- amorphous In2O3, O atom (bonded to 3 In; 2.68 Å from the defect) at an O vacancy holding two H (charge 0; as two H on metals; the missing O was bonded to 4 In; nearest metals In at 2.1 Å, In at 2.2 Å, In at 2.4 Å, In at 2.9 Å and In at 3.9 Å): r2SCAN (remark: such values missed their lab check; a learned potential made the glass) ¹⁷O C_Q 5.37 MHz, electric field gradient asymmetry parameter 0.38
- amorphous In-Ga-Zn oxide (In:Ga:Zn = 3:2:1), O atom (bonded to 4 In and 1 Zn; 3.05 Å from the defect) at an O vacancy holding one H (charge -1; as H on metal; the missing O was bonded to 2 In, 1 Ga and 1 Zn; nearest metals Zn at 1.8 Å, Ga at 2.0 Å, In at 2.2 Å, In at 2.6 Å and In at 3.3 Å): HSE06 on r2SCAN geometries (remark: such values missed their lab check; a learned potential made the glass; it may ionize in a larger cell; metals trap two of the electrons, and in HSE06 such forms are almost never as stable as charge +1; includes a lasting rearrangement of the glass) ¹⁷O C_Q -2.20 MHz